Simulation summary

monoclinic hafnia [P2₁/c], Ti incorporated on the Hf sublattice neighboring Mg incorporated on the Hf sublattice, ground-state structure at each charge state q
functional: r²SCAN
remark: its two charges lie on unlike sites or axes; not checked against measurements
transition level above valence band (0/-2): 0.53 eV
pressure coefficient of the transition level's height above the valence band (0/-2): 10 meV/GPa
pressure coefficient of the transition level's depth below the conduction band (0/-2): -5 meV/GPa

alpha-aluminum oxide [R3̄c], Zr incorporated on the Al sublattice neighboring Mg incorporated on the Al sublattice, ground-state structure at each charge state q
functional: HSEsol
remark: not checked against measurements
transition level above valence band (0/-1): 6.65 eV
pressure coefficient of the transition level's height above the valence band (0/-1): 14 meV/GPa
pressure coefficient of the transition level's depth below the conduction band (0/-1): 35 meV/GPa